Simulation summary

[SOGGA] rhombohedral Ga5Mg6N (R-3c) (remark: doubtful: it includes the strain energy of another functional's geometry): heat of formation = -0.23 eV per atom
[r²SCAN] Sc4As2PS (Imma): heat of formation = -1.80 eV per atom
[rVV10] monoclinic InSbSe (Pm), two-dimensional crystal, 1L (remark: doubtful): E_vac − E_CBM = 4.05 eV
[HSE06] CuPd8, thin (110)-oriented layer, t_film ≈ 12 Å, surface ∥ parent {100}_cubic: work function φ = 5.14 eV
[LDA] (11-20)-oriented trigonal ordered In0.75Al0.25As0.5Sb0.5 surface (P3m1), thickness t = 4.4 Å: E_vac − E_CBM = 3.80 eV
[r²SCAN] YScInAl (F-43m), neutral Y vacancy, 32-atom cell: mean density of states in a window of roughly ±0.4 eV centred on EF = 0.557 states/eV per atom
[r²SCAN] orthorhombic CuPt6Co4Fe (Pmm2): cell parameter along the b axis = 5.428 Å, lattice constant c = 11.02 Å, calculated density = 15.63 g/cm³, mean nearest-neighbor separation = 2.641 Å, mean Pt–neighbor distance (12 nearest neighbors) = 2.674 Å
[WC] (010)-oriented monoclinic BiSnSe3 surface (P2_1/m), thickness t = 4.0 Å: E_vac − E_CBM = 4.29 eV
[PET-OMat-S (machine-learned potential)] tetragonal ordered FeGe0.5Si0.5 (P4/mmm): bulk modulus B = 206 GPa
[r²SCAN+D3(BJ)] monoclinic TaOCl2Br (C2/m), Va_O^{0} center, calculated in a cell of 30 atoms: average displacement of first-nearest-neighbor atoms away from the defect site = 0.077 Å, largest host-atom relaxation distance = 0.241 Å
[r²SCAN+rVV10] (100)-oriented tetragonal Pt2CoW surface (I4/mmm), thickness t = 3.8 Å (remark: doubtful: it includes the strain energy of another functional's geometry): specific surface energy = 2.66 J/m^2
[r²SCAN] Ba3HfFe2O9 (P-3m1), neutral Fe vacancy, 30-atom cell: average displacement of first-nearest-neighbor atoms away from the defect site = 0.231 Å, largest host-atom relaxation distance = 0.297 Å
[EAM (force field)] tetragonal NiCo2Pt12 (I4/m): volume = 14.1 Å^3/atom
[PBEsol] monoclinic Al8Pt4WRu (C2/m): volume = 15.3 Å^3/atom
[PET-OMat-S (machine-learned potential)] In3Al2N5 (I-4m2), neutral Al vacancy, 50-atom cell, from the pure elements: formation enthalpy = 8.50 eV
[TPSS] orthorhombic Ni3PdB2 (Fmm2): calculated VBM–CBM gap = 0.00 eV
[PBEsol] rhombohedral In4Pd3Pt (R3), Pd_In^{0} center (next to 6 In, 6 Pd and 1 Pt), pure-element reservoirs, 32-atom supercell (remark: doubtful): formation enthalpy = 1.30 eV
[PBEsol] MgLaRh4 (F-43m), neutral Rh-on-Mg antisite, 24-atom cell, from the pure elements: formation enthalpy = 2.23 eV
[PBEsol] monoclinic ordered IrPt3Ge0.5Si3.5 (Pm), Va_Si^{0} center (site 2 of 7), calculated in a cell of 32 atoms: mean density of states in a window of roughly ±0.4 eV centred on EF = 0.257 states/eV per atom
[LDA] GeTe (P4/m), (100) surface, 11.1 Å film: ionization potential = 4.77 eV
[HSE06+D3(BJ)] ScHCl (R-3m), neutral Cl interstitial, 24-atom cell: mean density of states in a window of roughly ±0.4 eV centred on EF = 0.254 states/eV per atom
[r²SCAN] MnMg2Cl6, Va_Cl^{0} center (next to 1 Mg and 2 Mn) in a sheet, calculated in a cell of 27 atoms: ionization potential = 4.93 eV
[TM] monoclinic Sr2GeO4 (strontium orthogermanate) (P2_1/c), Ga_Ge center, 1 in every 4 substituted (remark: doubtful: it includes the strain energy of another functional's geometry): energy of substitution = 2.14 eV
[r²SCAN] CoNi2Sn4 (C2/m), (110) surface, 7.6 Å film: work function φ = 4.54 eV
[PBEsol] tetragonal Sn3Pd4LaBa2 (P-4m2), Va_Pd^{0} center (site 3 of 3), calculated in a cell of 30 atoms: mean density of states in a window of roughly ±0.4 eV centred on EF = 0.656 states/eV per atom
[HSE06] PtSe2 (R-3m), Rh substituting for Pt, 1 in 8 (remark: doubtful: it includes the strain energy of another functional's geometry): energy of substitution = -0.12 eV
[r²SCAN] Cu3V2O8 (P21/c), Bi substituting for Cu (site 1 of 2), 1 in 6 (remark: not the ground state): net spin magnetisation per cell = 4 μB, maximum spin magnetic moment on a single atom = 0.611 μB
[r²SCAN] trigonal ordered Cd0.5Zn0.5Te (P3m1), Zn_i^{0} center, pure-element reservoirs, 36-atom supercell: formation enthalpy = 1.84 eV
[PBEsol] (110)-oriented tetragonal Al4Cu3Co surface (P4/mmm), thickness t = 10.3 Å: specific surface energy = 1.42 J/m^2
[r²SCAN+SOC] rhombohedral ScYSe2 (R3m): mean density of states in a window of roughly ±0.2 eV centred on EF = 0.296 states/eV per atom, Fermi-surface average of vF = 2.866 10⁵ m/s
[HSEsol] ZnAg8Au2, thin (001)-oriented layer, ~12 Å thick, indexed on the ordered crystal's axes, outermost Ag replaced by Cd: calculated VBM–CBM gap = 0.00 eV
[r²SCAN] rhombohedral Zn2SiO4 (zinc silicate) (R-3), Mg_Zn center (site 2 of 2), 1 in every 12 substituted: energy of substitution = -2.74 eV